Compound & Symmetry & Functional & Result \\
\hline
ordered Mg$_{0.5}$Zn$_{0.5}$O & P3m1 & GGA-PBE & lowest optical phonon at the zone centre (negative if imaginary) 129.8 cm⁻¹; mean electronic relative permittivity 3.770 \\
Zr$_{4}$C$_{3}$N & R$\bar{3}$m & AM05 & theoretical band gap 0.0 eV \\